Computed values

According to r²SCAN, B2 Be2 Ca1 F1 Na1 O6 (Cc, No. 9) has a field gradient Vzz (Na) of -1.16 ×10²¹ V/m², a field gradient's asymmetry (Na) of 0.60, a quadrupole coupling size (Na) of 2.92 MHz, a highest NQR line (Na) of 1.55 MHz, a field gradient Vzz (Ca) of -3.13 ×10²¹ V/m² and a field gradient's asymmetry (Ca) of 0.25.
According to r²SCAN, Pt1 Rh1 Ti2 (P4/mmm, No. 123) has a states at the Fermi level per eV per atom of its element (Ti 3d) of 1.02, a states at the Fermi level per eV per atom of its element (Rh 4d) of 0.27 and a states at the Fermi level per eV per atom of its element (Pt 5d) of 0.18.
According to r²SCAN, Ga2 Si2 Ti5 (Cmce, No. 64) (remark: elastically unstable) has an elastic constant (C44) of 56.2 GPa, an elastic constant (C55) of 56.7 GPa and an elastic constant (C66) of -66.4 GPa.
According to r2SCAN+rVV10 shifted to the HSE06 gap, Rb2 Sb1 Tl1 (P21/m, No. 11) has a refractive index at 589 nm (at 38° from c) of 2.08, a refractive index at 589 nm (at 18° from a) of 3.09 and a refractive index at 589 nm (along b) of 3.44.